DFT results

DFT (r2SCAN) predicts that near-interface trivalent silicon (two Si back bonds, one O back bond), Al2O3 on Si(001) (0.6 Å into the Si from interface 1, the upper (001) face of Si against Al2O3, total charge 0, reaction: Si-H → H in one of that atom's back bonds) (remark: one path at one site in one model; the same calculation in HSE06 missed its lab check) has a ΔE‡ (forward) of 1.98 eV, a reverse activation energy of 0.04 eV and an energy difference between final and initial states, E_f − Ei of 1.94 eV. HISS predicts that a Si dangling bond (backed by one Ge, one O and one Si) near the interface of SiO2 on Si0.5Ge0.5(001) strained to Si (0.7 Å into the Si0.5Ge0.5 from interface 2, total charge 0, reaction: Si• + H2O → Si-OH + H) (remark: one path at one site in one model; the released atom ends up bonded, not free; not checked against measurements) has a ΔE‡ (forward) of 0.10 eV, a reverse activation energy of 0.99 eV and an energy difference between final and initial states, E_f − Ei of -0.89 eV. HISS predicts that an As dangling bond with one As, one Ga and one In back-bond near the Al2O3/As-terminated In0.5Ga0.5As(001) interface (1.4 Å into the In0.5Ga0.5As from interface 2, the lower As-terminated (001) face of In0.5Ga0.5As against Al2O3, total charge 0, reaction: among the atoms of As• + HF, a step that breaks As-H and forms As-H) (remark: one path at one site in one model; a more direct path may be much lower; the dangling bond's spin starts on another atom; more than one step, with one saddle converged; not checked against measurements) has a ΔE‡ (forward) of 2.48 eV. DFT (r2SCAN) predicts that normal O site near the interface of an amorphous Al2O3 film on amorphous In3GaZn2O8 (0.4 Å into the amorphous Al2O3 from interface 2, total charge +1, reaction: O-H → H on another O, sought towards the channel's middle) (remark: one path at one site in one model; not checked against measurements) has a ΔE‡ (forward) of 0.51 eV, a reverse activation energy of 1.09 eV and an energy difference between final and initial states, E_f − Ei of -0.59 eV.